Calculated properties

compound; symmetry; case; functional; electron affinity χ [eV]
tetragonal ordered Mg0.8Cd0.2S; I-4m2, #119; (001) face, terminated by a half layer of Cd over S, from the bulk band edges; r2SCAN; 2.98
VSbO4; I41md; (100) surface, ending in O over VSbO2, from the bulk band edges; r2SCAN; 5.23
rhombohedral Ni2GaSbO6; R3, #146; (11-20) face, terminated by O over O, O and Ni2GaSb, from the bulk band edges; r2SCAN+U; 5.54
orthorhombic LaYO3; Pnma; (100) surface, ending in 2 O over LaO, from the bulk band edges; r2SCAN; 0.76